First-principles data

Formula	Space group	Theory	Remark	Result
Ca3ZnSi5O14	P321	HSE06	-	ΔH_f -2.9 eV/atom
MnFe2O3	P-4m2	r²SCAN+U	-	largest local moment 3.94 μ_B; volume magnetization μ_0M 0.00 T; ferromagnetic stabilization energy relative to the lowest competing magnetic order -110.5 meV per magnetic atom
LiZrNF2	R3m	rev-vdW-DF2	-	calculated density 3.69 g/cm3; signed distance to the hull of all other phases (positive above) 279 meV atom⁻¹
TlSrF5	P4/mmm	r2SCAN	-	ΔH_f -3.0 eV/atom
SO3 (sulfur trioxide)	P3_1	r²SCAN+rVV10	-	net spin moment 0.0 μB/atom
Eu2Pd4CuAu	P4/mmm	r2SCAN	-	net spin moment 0.0 μB/atom
Ag2TeCl6	P-31m	a fit to the RPA's screening (on r²SCAN's bands)	-	inverse screening length μ 1.22 Å⁻¹
Sn2VWO6	P1	r²SCAN+rVV10	-	net spin moment 0.0 μB/atom
CsNa2Sb	Fm-3m	AFQMC on the volume (against r²SCAN+rVV10)	-	relative AFQMC correction to the equilibrium volume 0.1 %
MnSc2Se4	Cmmm	r²SCAN+rVV10	-	calculated density 4.91 g/cm3; signed distance to the hull of all other phases (positive above) 98 meV atom⁻¹; cohesive energy (E_coh) 4.82 eV/atom; DOS(E_F) 0.30 per eV per atom
SrLaMnO4	I4mm	r²SCAN+U+rVV10	-	computed bandgap energy 0.0 eV
HoAl3	P6_3/mmc	PBE	4f moments left out	net spin moment 0.0 μB/atom